Q: What does r2SCAN + spin-orbit coupling give for trigonal KAsSeO$_{6}$ (space group P312)?
A: The valence spin splitting is 2 meV and the conduction spin splitting is 0.00 meV.

Q: What does r2SCAN + spin-orbit coupling give for triclinic Li$_{8}$Be$_{5}$B$_{6}$O$_{18}$ (space group P$\bar{1}$)?
A: The valence spin splitting is 0.00 meV, the valence spin splitting coefficient α is 0.00 eV Å, the conduction spin splitting is 0.00 meV and the conduction spin splitting coefficient α is 0.00 eV Å.

Q: What does r2SCAN + spin-orbit coupling give for monoclinic ZrCe$_{2}$Sr$_{3}$N$_{6}$ (space group C2/m)?
A: The valence spin splitting is 0.00 meV, the valence spin splitting coefficient α is 0.00 eV Å, the conduction spin splitting is 0.00 meV and the conduction spin splitting coefficient α is 0.00 eV Å.

Task: estimate the r2SCAN + spin-orbit coupling result for K6NiSi2O8 (space group P-1).
Answer: valence spin splitting 0.00 meV, valence spin splitting coefficient α 0.00 eV Å, conduction spin splitting 0.00 meV and conduction spin splitting coefficient α 0.00 eV Å

Q: What does r2SCAN + spin-orbit coupling give for monoclinic Ta$_{3}$Bi$_{7}$O$_{18}$ (space group C2/m)?
A: The valence spin splitting is 0.00 meV, the valence spin splitting coefficient α is 0.00 eV Å, the conduction spin splitting is 0.00 meV and the conduction spin splitting coefficient α is 0.00 eV Å.

Task: estimate the r2SCAN + spin-orbit coupling result for Ca3SiP4 (space group Pnma).
Answer: valence spin splitting 0.00 meV, valence spin splitting coefficient α 0.00 eV Å, conduction spin splitting 0.00 meV and conduction spin splitting coefficient α 0.00 eV Å

Q: What does r2SCAN + spin-orbit coupling give for monoclinic C$_{6}$H$_{6}$IKO$_{4}$S (space group P2$_{1}$/c)?
A: The valence spin splitting is 0.00 meV, the valence spin splitting coefficient α is 0.00 eV Å, the conduction spin splitting is 0.00 meV and the conduction spin splitting coefficient α is 0.00 eV Å.

Q: What does r2SCAN + spin-orbit coupling give for orthorhombic Ag$_{3}$CsCl$_{4}$ (space group Cmmm)?
A: The valence spin splitting is 0.00 meV, the valence spin splitting coefficient α is 0.00 eV Å, the conduction spin splitting is 0.00 meV and the conduction spin splitting coefficient α is 0.00 eV Å.